NiCr₂O₇ (space group No. 63), (010) slab by r2SCAN+rVV10 -> semilocal ionization energy 8.24 eV, E_vac − E_CBM (semilocal DFT) 6.38 eV
La2SiO5 (space group P21/c), (10-1) surface by r²SCAN -> semilocal ionization energy 6.23 eV, E_vac − E_CBM (semilocal DFT) 1.12 eV
LiMgCd₂BeInS₆ (space group No. 10), (001) slab by r2SCAN+rVV10 -> semilocal ionization energy 7.04 eV, E_vac − E_CBM (semilocal DFT) 4.78 eV